DFT results

crystal, space group, functional, shear modulus [GPa], Young's modulus of elasticity [GPa], Poisson's ratio, crystallographic density D_x [g/cm3], bulk modulus (K) [GPa], universal elastic anisotropy (A_U), experimental value
TiCo₄Ga₃, "I4/mmm, no. 139", r2SCAN, 101, 255, 0.26, 8.53, 178, 0.35, -
MnNiAs, "P6̄2m, no. 189", r2SCAN, 51.4, 135, 0.31, 7.63, 118, 0.19, -
tetragonal TlS, "I4/mcm, no. 140", r2SCAN+rVV10, 15.2, 39.7, 0.30, 7.61, 32.8, 0.89, "density = 7.62 g/cm³ (tetragonal), bulk modulus = 29 GPa (TlSe type (TlS I), polycrystal, 298 K, high-pressure X-ray diffraction)"
Na₆OsO₆, "R3̄, no. 148", r2SCAN, 35.4, 85.9, 0.21, 4.26, 45.9, 1.5, -
Hf4Rh5Ir, C2/m, r2SCAN, 78.7, 210, 0.34, 14.4, 212, 0.24, -
RbLiCl2, Cmcm, r2SCAN+rVV10, 10.6, 27.4, 0.30, 2.60, 22.2, 1.3, -
Zr₂FeGe, "P2₁/m, no. 11", r2SCAN, 56.1, 146, 0.31, 7.08, 125, 3.1, -
BaCu₂BS₄, "I4̄2m, no. 121", r2SCAN, 29.5, 78.3, 0.32, 4.47, 71.8, 0.75, -
La₂Pt₃Zn₂, "Cmcm, no. 63", r2SCAN, 21.5, 60.3, 0.40, 11.2, 104, 2.9, -
TiNi₅Ga₂, "I4/mmm, no. 139", r2SCAN, 86.7, 226, 0.31, 8.55, 194, 0.95, -
Zr₄C₂SbS, "P6̄m2, no. 187", r2SCAN, 79.9, 205, 0.28, 6.72, 155, 0.60, -
BaGe₆, "Cmcm, no. 63", r2SCAN, 38.3, 93.5, 0.22, 5.89, 54.4, 0.19, -